{"compound": "LiMnScF₆", "space_group": "P3̄1c", "method": "r2SCAN+U", "atomic volume [A^3/atom]": 11.8}
{"compound": "ScCuAl₂", "space_group": "Cmcm", "method": "r²SCAN", "orbital-resolved DOS at EF for Sc 3d (eV⁻¹ per Sc atom)": 0.96, "orbital-resolved DOS at EF for Cu 3d (eV⁻¹ per Cu atom)": 0.11, "orbital-resolved DOS at EF for Al 3p (eV⁻¹ per Al atom)": 0.24}
{"compound": "BaSrSn", "space_group": "Pnma", "method": "r2SCAN with spin–orbit coupling", "SOC-induced valence-band spin splitting [meV]": 0.00, "valence-band spin-splitting coefficient α [eV Å]": 0.00, "conduction-band spin splitting Δc [meV]": 0.00, "linear spin-splitting coefficient of the conduction band [eV Å]": 0.00}
{"compound": "Hf₂VPd₄As₄", "space_group": "Pm", "method": "r²SCAN", "As 4s orbital occupancy per atom": 1.6, "As 4s-band center vs. EF (occupied states) [eV]": -11.95, "As 4p orbital occupancy per atom": 3.7, "As 4p-band center vs. EF (occupied states) [eV]": -4.11}
{"compound": "Ni₂RhSi₂", "space_group": "C2/m", "method": "r²SCAN", "mean imaginary part of the interband dielectric function from 800 to 2500 nm": 31}
{"compound": "Sc₃Hf₃FeAs₂", "space_group": "P6̄2m", "method": "r²SCAN", "As 4s orbital occupancy per atom": 1.6, "As 4s-band center vs. EF (occupied states) [eV]": -11.57, "As 4p orbital occupancy per atom": 4.0, "As 4p-band center vs. EF (occupied states) [eV]": -3.61}
{"compound": "KY₂CuBr₈", "space_group": "P1̄", "method": "r2SCAN+rVV10 shifted to the HSE06 gap", "RI at 589 nm (vibration direction 40° from a)": 1.81, "n (λ = 589 nm, E at 15° to c)": 1.86, "index of refraction at 589 nm along a principal axis tilted 15° from b": 1.89}
{"compound": "Ag₂Cr₂SiS₆", "space_group": "C2/m", "method": "r²SCAN", "first-order pressure coefficient of the electronic gap [meV/GPa]": -124, "theoretical band gap volume deformation potential [eV]": 3.63, "theoretical V(∂Eg^dir/∂V) [eV]": 4.02, "d ln μ/d ln V of the magnetic moment μ": 0.10, "K [GPa]": 29.3}